r²SCAN gives monoclinic CsKNH5 [Cm, #8] a formation enthalpy of -0.3 eV atom⁻¹.

PBEsol+D3 gives rhombohedral Ba2BiSbO6 (-1% (0001) biaxial strain) a theoretical band gap E_g of 1.9 eV.

HSE06+D3(BJ) predicts that triclinic C5H8BrIN2OTe [P-1, #2] has a theoretical direct band gap of 2.901 eV, a polycrystalline shear modulus in the Voigt-Reuss-Hill approximation of 6.06 GPa, an aggregate Young's modulus Y (VRH) of 15.85 GPa and a Hill-averaged Poisson ratio of 0.308.

HISS gives half-Heusler HoNiBi a theoretical band gap E_g of 0.0 eV.

r²SCAN gives cubic RuPtP (ruthenium platinum phosphide) [F-43m, #216] (-0.5% (110) biaxial strain) a DOS near E_F (about ±0.2 eV) of 0.327 states/eV per atom, a mean carrier speed at the Fermi energy of 8.872 10⁵ m/s, a strain energy E_s of 0.850 meV per atom and a direction-averaged in-plane stress σ_ip (positive for tension) of -1.871 GPa.

HSE12 predicts that rhombohedral intermetallic Nb2W3 [R-3m, #166] has a DOS near E_F (about ±0.2 eV) of 0.382 states/eV per atom.

r²SCAN gives tetragonal BaVCoP2 (barium vanadium cobalt phosphide) [I-4m2, #119] (using the SrVCoP2 cell parameters) a net magnetic moment μ of 0.4 μ_B/atom.

GGA-PBEsol predicts that cubic intermetallic UNi4Sn [F-43m, #216] has a cell volume per atom of 14 Å^3/atom.